First-principles data

Calculations on the hexagonal 4H polymorph of KTaO<sub>3</sub> (fully relaxed, space group P21) with HSE06 on r²SCAN+rVV10 geometries (remark: not checked against measurements; the 4H hexagonal cell's phonons weren't tested) yield a calculated bandgap of 4.04 eV.
Calculations on Pd on Ag's site next to a vacancy of Ag in Ag [Fm-3m] (in the lowest form on its migration path) with DFT-PBEsol (remark: a rival form or path lies close; this method missed its lab check) yield a lowest eigenvalue of the elastic dipole tensor (positive for lattice expansion) of -5.9 eV, an intermediate principal elastic dipole component (sign convention: positive = expansive) of -5.8 eV and a P<sub>1</sub> (elastic dipole principal values ordered P<sub>1</sub> ≥ P<sub>2</sub> ≥ P<sub>3</sub>, positive for dilatation of the crystal) of -5.8 eV.
With HSE06 on r²SCAN geometries, we obtain for an O atom (bonded to 2 Ga and 1 Zn; 3.80 Å from the defect) at interstitial H (charge +1; as a hydroxyl; nearest metals Ga at 2.4 Å, In at 2.7 Å, Ga at 2.8 Å, Zn at 2.9 Å and Ga at 2.9 Å) in amorphous InGaZnO<sub>4</sub> with a low mass density of 5.53 g cm⁻³ (remark: such values missed their lab check; a learned potential made the glass) an oxygen-17 quadrupolar coupling C_Q of 5.08 MHz.
Calculations on a Si atom (bonded to 4 C at 1.88 to 1.94 Å; 2.1 Å from the defect's centre; 3.1 Å into the 4H-SiC from the interface at the Si face (0001) of 4H-SiC) at interstitial H (charge +1; 4.5 Å into the 4H-SiC from the interface at the Si face (0001) of 4H-SiC) in a stack of nitrided SiO2 on the polar faces of 4H-SiC with HSE06 ΔSCF (remark: atoms' shifts narrowly missed their lab check; one small model of the interface; the frozen core made Si's shifts 12% too large in test molecules) yield an E<sub>B</sub>(Si 2p) − ⟨E<sub>B</sub>⟩(Si 2p inside defect-free 4H-SiC) of 0.86 eV.
Calculations on the band of the antisymmetric C-H stretch of CH3 bonded to O (4 modes per cell) at the reacting site after the step O-H* + Si(nPr)(OMe)3 → O-Si(nPr)(OMe)2* + MeOH on amorphous SiO2 with 4.1 OH per nm² (1.5 nm² cell) with DFT-PBEsol (remark: not checked against measurements; one small patch, and a learned potential made the glass; the product may have lower forms) yield an I<sub>IR</sub> per cell (E ⊥ surface) of 12 km/mol.
With RPBE//r²SCAN+rVV10, we obtain for the reaction Zr* + 4 F* + 2 Si(CH3)3(OCH3)(g) → Zr vacancy + ZrF2(OCH3)2(g) + 2 SiF(CH3)3(g) at a top Zr atom (originally bonded to 6 F) on β-ZrF<sub>4</sub>(100) slab (simulation cell with a 1.54 nm² cross-section parallel to the surface) (remark: r2SCAN+rVV10 missed its lab check on which materials etch) an overall energy of reaction per atom etched of 0.34 eV.
With ωB97M-V/SMD//B3LYP-D4, we obtain for the aqueous cleavage of the Si-O bond of Si(CH3)3-OSi(CH3)3 by OH⁻ (3 further explicit waters, etchant at 1 mol/L, associative path) (remark: this method missed its lab check) an electronic energy ΔE of the prereaction complex referenced to the free reactants of -32.3 kJ/mol, an E<sub>el</sub>(TS1, Si-O formation) − E<sub>el</sub>(separated reactants) of 15.3 kJ/mol, an electronic energy ΔE of the addition intermediate referenced to the free reactants of 7.3 kJ/mol, an electronic energy of the second transition state (Si–O bond breaking) with respect to the isolated reactants of 10.2 kJ/mol and an electronic energy of the product complex relative to the isolated reactants of -46.4 kJ/mol.
With harmonic transition-state theory on rev-vdW-DF2, we obtain for NbH<sub>3</sub>(a) → NbH<sub>2</sub>(a) + H(a) on the Si-terminated (10-12) face of NbSi<sub>2</sub> (remark: this method missed its lab check on barriers; the surface itself rearranges; no saddle, and the path may rise further) a log10 k<sub>fwd</sub> (s⁻¹) at 200 °C of 12.1, a log10 k<sub>fwd</sub> (s⁻¹) at 300 °C of 12.3, a log10 k<sub>fwd</sub> (s⁻¹) at 400 °C of 12.4 and a log10(k<sub>rev</sub>/s⁻¹) at 300 °C, per site at unit coverages of 9.4.
Calculations on the gas-phase ion-pair formation e⁻ + Ru(cod)(CO)2 → Ru(cod)(CO)⁻ + CO⁺ + e⁻ (cod: 1,5-cyclooctadiene) with PBE0-D3(BJ)//ωB97X-D3(BJ) (remark: not checked against measurements) yield a thermochemical threshold at 0 K of 14.98 eV.
Calculations on W(C<sub>2</sub>H<sub>5</sub>)F<sub>3</sub>* dissociation into WF<sub>3</sub>* and C<sub>2</sub>H<sub>5</sub>* on W(110) with harmonic transition-state theory on r²SCAN+rVV10//rev-vdW-DF2 (remark: the same calculation in rev-vdW-DF2 missed its lab check on barriers) yield a log10 k<sub>fwd</sub> (s⁻¹) at 200 °C of 7.2, a log10 k<sub>fwd</sub> (s⁻¹) at 300 °C of 8.2, a log10 k<sub>fwd</sub> (s⁻¹) at 400 °C of 9.0 and a log10(k<sub>rev</sub>/s⁻¹) at 300 °C, per site at unit coverages of 3.0.
Calculations on Re on Hf's site in monoclinic HfO2 [P21/c] (net spin 3 μB at charge 0 and 2 μB at charge -1) with hybrid DFT (HSE06) yield a configuration-coordinate difference ΔQ between the q = 0 and q = -1 equilibrium geometries of 1.54 amu^½ Å and a maximum atomic displacement between charge states 0 and -1 of 0.14 Å.
Calculations on layered hexagonal (held flat) AlN with Ca on 25% of the cation sites and Ti on 25% of the cation sites (stress-free, one quasi-random Al24Ca12Ti12N48 cell) with DFT-PBEsol (remark: not checked against measurements) yield an a-axis lattice parameter of 3.509 Å and a c lattice parameter of 4.362 Å.
Calculations on a proton sitting on O at the 180° domain wall parallel to (100) in the polar orthorhombic Pca2₁ phase of ZrO<sub>2</sub> (with the tetragonal pattern reversed and the polar layers in register, charge +1, defect at (0.25, 0.25, 0.25) of the non-polar parent's cell, 4-fold O site, one defect per 51 Å² of wall, wall moving with oxygen crossing the cation plane) with HSE06 on r²SCAN+rVV10 geometries (remark: not checked against measurements) yield a domain-wall propagation barrier in the absence of the defect, at equal wall area of 0.079 eV.
With RPBE ΔSCF on r²SCAN+rVV10 geometries, we obtain for an Al atom (in CH3Al; bonded to C, and to Ni and 2 Si of the surface) of reacted AlHMe2 (split into CH4Al (on Ni and Si) and CH3 (on Si)) on bare, unpassivated NiSi(010) (space group No. 62, Pnma setting, b shortest) (0.89 nm⁻² coverage) (remark: not checked against measurements; the thin slab distorts; the surface is metastable, as it has a lower form; other products may be lower) a core-level Al 2p3/2 binding-energy shift (relative to Al bonded to H and 2 C in gaseous AlHMe2, after adding the adsorbate-free surface's work function) of -2.69 eV.
Calculations on the aqueous conversion of [Cd(C2H4NO2)(H2O)4]⁺ (octahedral, singlet, ligand bound by 1 amine N and 1 carboxyl O) to [Cd(C2H4NO2)(H2O)5]⁺ (octahedral, singlet, ligand bound by 1 amine N) (balanced by liquid water; ligand, in any protonation state: glycinate) with ωB97M-V/SMD//B3LYP-D4 with no outer waters (remark: not checked against measurements) yield a ΔG° at 25 °C of 29.8 kJ/mol.
With r²SCAN-D4//ωB97X-D3(BJ), we obtain for the formation of Zn(C<sub>2</sub>H<sub>4</sub>)(C<sub>2</sub>H<sub>5</sub>) and HCl from Zn(C<sub>2</sub>H<sub>5</sub>)<sub>2</sub> and a free Cl atom via gas-phase abstraction a heat of reaction ΔH at 298 K of -60.4 kJ/mol.
Calculations on the Sr + In system (two neutral atoms in free space) (lowest-lying state found, rV(r)/(Z_1Z_2) in atomic units) with scalar-relativistic r²SCAN (remark: not checked against measurements) yield a Coulomb screening function at an internuclear distance of 1.3 Å of 0.00332, a Coulomb screening function at an internuclear distance of 1.4 Å of 0.00249, a Coulomb screening function at an internuclear distance of 1.5 Å of 0.00187, a Coulomb screening function at an internuclear distance of 1.6 Å of 0.00141, a Coulomb screening function at an internuclear distance of 1.8 Å of 0.000798 and a Coulomb screening function at an internuclear distance of 2 Å of 0.000439.
Calculations on the gas-phase reaction BiCl2(OSiMe3) → BiCl2 + OSiMe3 with CCSD(T)//PBE0-D3(BJ) (remark: not checked against measurements) yield a reaction enthalpy for bond cleavage at 298 K of 332.5 kJ/mol.
Calculations on a substitutional B impurity at the Se site in monoclinic diarsenic triselenide [P2<sub>1</sub>/c] (site 4e (2 × As, mean bond length 2.41 Å)) with DD-RSH-CAM (remark: a lower state may be missing) yield a highest stable charge state of 1 e and a lowest stable net charge of -1 e.
Calculations on near-interfacial V_O in an amorphous Al<sub>2</sub>O<sub>3</sub>/InGaZn<sub>4</sub>O<sub>7</sub> bilayer, both layers amorphous (2.6 Å into the amorphous InGaZn4O7 from interface 2, total charge +1, reaction: H in the O vacancy → the vacancy + H on a nearby anion) with r²SCAN + harmonic transition-state theory (remark: one path at one site in one model; only H's modes are counted; no tunnelling; not checked against measurements) yield a hydrogen/deuterium rate ratio of the forward reaction at 125 °C of 1.6 and a hydrogen/deuterium rate ratio of the forward reaction at 400 °C of 1.5.
Calculations on AsCl<sub>3</sub> bound to hydroxylated α-Al<sub>2</sub>O<sub>3</sub>(0001), areal density of bridging OH 15.3/nm² (molecular adsorbate, areal density 0.73 nm⁻²) with rev-vdW-DF2//r²SCAN+rVV10 (remark: not checked against measurements) yield an E<sub>slab</sub>+ads − E<sub>slab</sub> − E<sub>ads</sub>,free of -0.79 eV.
Calculations on gaseous TiF2 with ωB97M(2)//PBE0-D3(BJ) yield a triplet → BS singlet spin-state energy ΔE of 36.6 kJ/mol.
Calculations on the reaction O-H* + Ru(EtCp)2 → O-Ru(EtCp)* + EtCpH (Ru(EtCp)2 = bis(ethylcyclopentadienyl)ruthenium) at a full inhibitor layer of bis(dimethylamino)dimethylsilane (bound by SiMe2(NMe2)2 + H* → SiC4H12N* + C2H7N; 3.1 per nm²), less one molecule per cell, on amorphous Ta2O5 with 4.7 OH per nm² (1.27 nm² cell, gas at 10 Pa) with transition-state theory on optB88-vdW//r²SCAN+rVV10 (remark: not checked against measurements; no saddle was found; one patch of a glass that a learned potential made; the products lie above the transition state; the slab has a lower form; with estimated vibrations) yield a log10 of the net rate per site in s⁻¹ at 150 °C, ignoring competing reactions of -17.1, a log10 of the net rate per site in s⁻¹ at 250 °C, ignoring competing reactions of -12.9 and a log10 of the net rate per site in s⁻¹ at 350 °C, ignoring competing reactions of -10.2.
Calculations on the elementary step c-(C(CH)CCCHCH)* → CHCCHCHCC* on the silicon-terminated IrSi(011) surface (cell with b < a < c) with RPBE//rev-vdW-DF2 (remark: not checked against measurements) yield a reaction energy at infinite separation of the adsorbed species of 1.28 eV.
Calculations on Ga(OH)<sub>2</sub>(H<sub>2</sub>O)–PH<sub>2</sub> + H2O (aqueous Ga–P cleavage assisted by NH<sub>3</sub>, GaP cluster model) (3 additional explicit water molecules, 1 M etchant, hydrolysis) with ωB97M-V/C-PCM//B3LYP-D4 (remark: this method missed its lab check; the change with temperature is unreliable; the metal has fewer neighbors than in many solids, so may react far more easily than its film; the metal may hold too few waters; ωB97M-V's barriers on metals are below measured ones) yield a log10 of the reaction rate per bond in 1/s from the Eyring equation at 80 °C with 1 M etchant of -0.4.
With B2GP-PLYP-D3(BJ)//ωB97X-D3(BJ), we obtain for gas-phase dissociative attachment (e + SiH<sub>2</sub>(CF<sub>3</sub>) → CF<sub>3</sub> + SiH<sub>2</sub>⁻) (remark: not checked against measurements) a thermochemical threshold at 0 K of 1.60 eV.
With DFT (r2SCAN), we obtain for sphalerite-structure GaN:(Li,Zr) with 4.17 at.% Li and 8.33 at.% Zr relative to all cations (stress-free, Ga<sub>42</sub>Zr<sub>4</sub>Li<sub>2</sub>N<sub>48</sub> SQS supercell, one configuration) (remark: not checked against measurements) an energy relative to the wurtzite-type (B4) structure of 50.1 meV per formula unit.
Calculations on monolayer PtSe<sub>2</sub> on monolayer SnS<sub>2</sub> in antiparallel AbC BaC stacking (bottom-up stacking notation, uppercase anions, strained into a commensurate 1×1 cell) with HSE06 on r²SCAN+rVV10 geometries (remark: not checked against measurements) yield a calculated bandgap of 0.94 eV.
Calculations on one Ar atom on free-standing monolayer h-BN with a divacancy with r²SCAN+rVV10 (remark: bonds of the sheet break open) yield a ZPE correction (permeation TS minus free-gas reference) of 0.041 eV.
Calculations on the reaction Ru(acac)3(g) + 3 CH3OH(g) → Ru(s) + 15/2 CH3CHO(g) + 3/2 CH2CO(g) (acac: acetylacetonate) with ωB97M-V with measured sublimation enthalpies (remark: this method missed its lab check) yield a heat of reaction at 298 K (ΔH) of 3.31 eV.
With PBEsol on rescaled r²SCAN geometries (VASP), we obtain for Cd substituting for In at the (111) coherent twin boundary in indium monophosphide (InP) [F-43m] (rotation-type twin, net charge -1, vs. the equivalent bulk site on whichever side of the polar fault is lower in energy) (remark: not checked against measurements; uncertain by about 0.005 eV from the potential step across the fault) an E<sub>site</sub> (hexagonal stacking, 1.3 Å from the fault midplane toward the anion face) of 0.007 eV, a site energy ΔE in a cubic stacking environment, 2.1 Å from the centre of the planar defect towards the cation-terminated face of 0.022 eV and a relative energy of the site in a cubic-stacked layer 4.7 Å from the fault centre towards the anion-terminated face of 0.000 eV.
With CCSD(T)//ωB97X-D3(BJ), we obtain for dissociative ionization of gas-phase NF<sub>2</sub>Br by electron impact to give NF<sub>2</sub>⁺ + Br + 2e⁻ (remark: not checked against measurements) a thermochemical threshold at 0 K of 12.58 eV.